FeRuO4 [I41md], double counting: fixed, kelvin: 600; PBEsol+DMFT at 600 K with a fixed double counting; smaller of the magnetic-ion shares of the valence and conduction band edge states in DMFT, taken as 0 when no gap exists or a wide band sets it: 0.0 %
monoclinic Li2PdF5 [C2/c, #15]; r2SCAN; mass per unit volume: 4.08 g/cm3; energy relative to competing phases: 9 meV per atom; cohesion energy: 3.80 eV per atom